DFT results

Ca3Si8P14 [#14]
functional: diffusion Monte Carlo on cohesion (with LDA's fixed nodes)
cohesive energy E_coh from diffusion quantum Monte Carlo: 4.05 eV per atom

SeOF2 [Pca21]
functional: diffusion Monte Carlo on cohesion (with LDA's fixed nodes)
cohesive energy E_coh from diffusion quantum Monte Carlo: 3.10 eV per atom

SbO(PO4) [#15]
functional: diffusion Monte Carlo on cohesion (with LDA's fixed nodes)
cohesive energy E_coh from diffusion quantum Monte Carlo: 4.89 eV per atom

γ-barium aluminum pentafluoride
functional: diffusion Monte Carlo on cohesion (with LDA's fixed nodes)
cohesive energy E_coh from diffusion quantum Monte Carlo: 5.55 eV per atom

Ca3Zr2O7 [#63]
functional: diffusion Monte Carlo on cohesion (with LDA's fixed nodes)
cohesive energy E_coh from diffusion quantum Monte Carlo: 6.60 eV per atom

Li2BaTe2 [#164]
functional: diffusion Monte Carlo on cohesion (with LDA's fixed nodes)
cohesive energy E_coh from diffusion quantum Monte Carlo: 3.58 eV per atom

SrSiN2 [#14]
functional: diffusion Monte Carlo on cohesion (with LDA's fixed nodes)
cohesive energy E_coh from diffusion quantum Monte Carlo: 5.40 eV per atom

Ca(OH)Cl (calcium hydroxide chloride) [#186]
functional: diffusion Monte Carlo on cohesion (with LDA's fixed nodes)
cohesive energy E_coh from diffusion quantum Monte Carlo: 4.45 eV per atom

KHS3 [#4]
functional: diffusion Monte Carlo on cohesion (with LDA's fixed nodes)
cohesive energy E_coh from diffusion quantum Monte Carlo: 2.91 eV per atom

CaCl2 (calcium dichloride) [#60]
functional: diffusion Monte Carlo on cohesion (with LDA's fixed nodes)
cohesive energy E_coh from diffusion quantum Monte Carlo: 4.25 eV per atom
experiment: CaCl2 (Pnnm): cohesive energy = 4.17 eV per atom (heats of formation)

Al2(PO4)(OH)3 [C2/m]
functional: diffusion Monte Carlo on cohesion (with LDA's fixed nodes)
cohesive energy E_coh from diffusion quantum Monte Carlo: 5.25 eV per atom

Mg2SbN3 [#12]
functional: diffusion Monte Carlo on cohesion (with LDA's fixed nodes)
cohesive energy E_coh from diffusion quantum Monte Carlo: 3.92 eV per atom

Ba2S3 [#109]
functional: diffusion Monte Carlo on cohesion (with LDA's fixed nodes)
cohesive energy E_coh from diffusion quantum Monte Carlo: 4.36 eV per atom

tetragonal Na3PS4 [P-421c]
functional: diffusion Monte Carlo on cohesion (with LDA's fixed nodes)
cohesive energy E_coh from diffusion quantum Monte Carlo: 3.36 eV per atom

Ba2P2O7 [Pnma]
functional: diffusion Monte Carlo on cohesion (with LDA's fixed nodes)
cohesive energy E_coh from diffusion quantum Monte Carlo: 5.71 eV per atom

Ba3P2O6 [P-1]
functional: diffusion Monte Carlo on cohesion (with LDA's fixed nodes)
cohesive energy E_coh from diffusion quantum Monte Carlo: 5.41 eV per atom

K3BAs2 [#15]
functional: diffusion Monte Carlo on cohesion (with LDA's fixed nodes)
cohesive energy E_coh from diffusion quantum Monte Carlo: 2.93 eV per atom

Na3BeAlSi2O8 [#18]
functional: diffusion Monte Carlo on cohesion (with LDA's fixed nodes)
cohesive energy E_coh from diffusion quantum Monte Carlo: 5.68 eV per atom

Sr3SbBO3 [#194]
functional: diffusion Monte Carlo on cohesion (with LDA's fixed nodes)
cohesive energy E_coh from diffusion quantum Monte Carlo: 5.32 eV per atom

SrH2Cl4 [Fdd2]
functional: diffusion Monte Carlo on cohesion (with LDA's fixed nodes)
cohesive energy E_coh from diffusion quantum Monte Carlo: 3.20 eV per atom

BaMg2Se3 [#71]
functional: diffusion Monte Carlo on cohesion (with LDA's fixed nodes)
cohesive energy E_coh from diffusion quantum Monte Carlo: 3.93 eV per atom

ilmenite-type lithium metaarsenate
functional: diffusion Monte Carlo on cohesion (with LDA's fixed nodes)
cohesive energy E_coh from diffusion quantum Monte Carlo: 4.38 eV per atom

ScF3 (scandium(III) fluoride) [#221]
functional: diffusion Monte Carlo on cohesion (with LDA's fixed nodes)
cohesive energy E_coh from diffusion quantum Monte Carlo: 5.94 eV per atom
experiment: cohesive energy = 5.86 eV per atom (heats of formation)

SbI3Br2Cl6 [#2]
functional: diffusion Monte Carlo on cohesion (with LDA's fixed nodes)
cohesive energy E_coh from diffusion quantum Monte Carlo: 1.94 eV per atom